Simulation summary

We ran rev-vdW-DF2 on r2SCAN+rVV10 geometries on one Pt atom on free-standing single-layer 1H-MoS2 with 2 S vacancies at nearest separation across the two faces, at +6% (tensile) biaxial strain (remark: the same calculation in r2SCAN+rVV10 missed its lab check) and found that its binding energy (at its deepest site, against the free atom, positive if bound) is 6.74 eV and its energy relative to the free atom (at the transition state for passing through) is -6.70 eV. We ran r2SCAN+rVV10 on single scandium atom on free-standing graphene with a divacancy whose 4 rim carbons each carry one H (remark: this method missed its lab check) and found that its binding energy (at its deepest site, against the free atom, positive if bound) is 2.60 eV, its energy relative to the free atom (at the transition state for passing through) is -1.67 eV, its energy relative to bulk Sc (at its deepest site) is 1.60 eV, its energy relative to bulk Sc (at the transition state for passing through) is 2.53 eV, its energy relative to an adatom on the pristine sheet (at its deepest site) is -1.04 eV and its energy relative to an adatom on the pristine sheet (at the transition state for passing through) is -0.11 eV. When one Pt atom on free-standing graphene with a single C vacancy under 4% biaxial tensile strain is calculated with r2SCAN+rVV10 (remark: this method missed its lab check), the binding energy (at its deepest site, against the free atom, positive if bound) is 8.43 eV, the energy relative to the free atom (at the transition state for passing through) is -6.98 eV, the energy relative to bulk Pt (at its deepest site) is -2.32 eV, the energy relative to bulk Pt (at the transition state for passing through) is -0.87 eV, the energy relative to an adatom on the pristine sheet (at its deepest site) is -6.36 eV and the energy relative to an adatom on the pristine sheet (at the transition state for passing through) is -4.91 eV. We ran rev-vdW-DF2 on r2SCAN+rVV10 geometries on one Bi atom on free-standing monolayer h-BN with a single B vacancy whose 3 rim atoms are replaced by O (remark: the same calculation in r2SCAN+rVV10 missed its lab check) and found that its binding energy (at its deepest site, against the free atom, positive if bound) is 0.20 eV, its energy relative to the free atom (at the transition state for passing through) is 5.34 eV, its energy relative to an adatom on the pristine sheet (at its deepest site) is -0.02 eV and its energy relative to an adatom on the pristine sheet (at the transition state for passing through) is 5.51 eV. When one Mg atom on free-standing graphene with a Stone-Wales defect is calculated with HSE06+rVV10 on r2SCAN+rVV10 geometries (remark: the same calculation in r2SCAN+rVV10 missed its lab check), the binding energy (at its deepest site, against the free atom, positive if bound) is 0.00 eV, the energy relative to the free atom (at the transition state for passing through) is 5.40 eV, the energy relative to an adatom on the pristine sheet (at its deepest site) is 0.17 eV and the energy relative to an adatom on the pristine sheet (at the transition state for passing through) is 5.57 eV. We ran RPBE on r2SCAN+rVV10 geometries on one Rh atom on free-standing monolayer 1H-MoS2 with two S vacancies, one in each face and as close as they can be, at 4% biaxial tension (remark: the same calculation in r2SCAN+rVV10 missed its lab check) and found that its binding energy (at its deepest site, against the free atom, positive if bound) is 4.07 eV and its energy relative to an adatom on the pristine sheet (at its deepest site) is -1.47 eV. When single Ca atom on free-standing monolayer 1H-MoS2 with a V_MoS6 vacancy complex (one Mo and its six S neighbours missing) is calculated with rev-vdW-DF2 on r2SCAN+rVV10 geometries (remark: the same calculation in r2SCAN+rVV10 missed its lab check; the empty opening is metastable), the binding energy (at its deepest site, against the free atom, positive if bound) is 5.11 eV, the energy relative to the free atom (at the transition state for passing through) is -4.45 eV, the energy relative to an adatom on the pristine sheet (at its deepest site) is -3.76 eV and the energy relative to an adatom on the pristine sheet (at the transition state for passing through) is -3.09 eV. We ran rev-vdW-DF2 on r2SCAN+rVV10 geometries on single Sb atom on free-standing monolayer 1H-MoSe2 with a V_MoSe6 vacancy complex (one Mo and its six Se neighbours missing) (remark: the same calculation in r2SCAN+rVV10 missed its lab check; the empty opening is metastable) and found that its binding energy (at its deepest site, against the free atom, positive if bound) is 6.48 eV and its energy relative to an adatom on the pristine sheet (at its deepest site) is -6.13 eV. When one Sb atom on free-standing graphene with a trivacancy is calculated with r2SCAN+rVV10 (remark: this method missed its lab check), the binding energy (at its deepest site, against the free atom, positive if bound) is 5.12 eV, the energy relative to the free atom (at the transition state for passing through) is -3.45 eV, the energy relative to bulk Sb (at its deepest site) is -2.33 eV, the energy relative to bulk Sb (at the transition state for passing through) is -0.66 eV, the energy relative to an adatom on the pristine sheet (at its deepest site) is -4.96 eV and the energy relative to an adatom on the pristine sheet (at the transition state for passing through) is -3.28 eV. When the H-N pair (interstitial H and interstitial N) in tantalum (Ta) (#229) (108-atom host supercell) is calculated with r²SCAN (remark: not checked against measurements), the binding energy (of the most stable configuration found, positive if they attract) is 0.055 eV. When one Ga atom on a substrate-free 1T-ZrS2 single layer with an isolated S vacancy in the upper atomic plane of S is calculated with RPBE on r2SCAN+rVV10 geometries (remark: the same calculation in r2SCAN+rVV10 missed its lab check; a site away from the opening is lower), the binding energy (at its deepest site, against the free atom, positive if bound) is 1.79 eV and the energy relative to an adatom on the pristine sheet (at its deepest site) is 0.28 eV. When single K atom on freestanding 1H-MoS2 monolayer with one S vacancy in the top S layer is calculated with r2SCAN+rVV10 (remark: this method missed its lab check), the binding energy (at its deepest site, against the free atom, positive if bound) is 3.02 eV, the energy relative to the free atom (at the transition state for passing through) is 7.01 eV, the energy relative to bulk K (at its deepest site) is -2.10 eV, the energy relative to bulk K (at the transition state for passing through) is 7.93 eV, the energy relative to an adatom on the pristine sheet (at its deepest site) is -1.08 eV and the energy relative to an adatom on the pristine sheet (at the transition state for passing through) is 8.95 eV. We ran r²SCAN on the Al-B pair (Al on Cu's site and interstitial B) in copper (Cu) (#225) (2.15 Å pair in a 108-site cell, 4 host atoms common to both first shells, B–Cu coordination number 5) (remark: not checked against measurements; the lone B has another site of nearly the same energy) and found that its binding energy (positive if they attract) is -0.278 eV. We ran RPBE on rescaled r2SCAN geometries on the Al-N pair (Al on Mo's site and interstitial N) in molybdenum (Mo) (#229) (3.53 Å pair in a 108-site cell, 2 host atoms common to both first shells, N–Mo coordination number 6) (remark: not checked against measurements; the interaction reaches far, so further shells and periodic images may matter) and found that its binding energy (positive if they attract) is 0.146 eV. When Cr on free-standing graphene with an N_4 divacancy (N substituting rim carbons) is calculated with r2SCAN+rVV10 (remark: this method missed its lab check), the binding energy (at its deepest site, against the free atom, positive if bound) is 7.06 eV, the energy relative to bulk Cr (at its deepest site) is -3.31 eV and the energy relative to an adatom on the pristine sheet (at its deepest site) is -6.64 eV. We ran HSE06-D3(BJ) on r2SCAN+rVV10 geometries on an individual H atom on a suspended, defect-free hexagonal bilayer SiO2 membrane (remark: barely checked against measurements) and found that its binding energy (at its deepest site, against the free atom, positive if bound) is 0.10 eV and its energy relative to ½ H2 (at its deepest site) is 2.16 eV.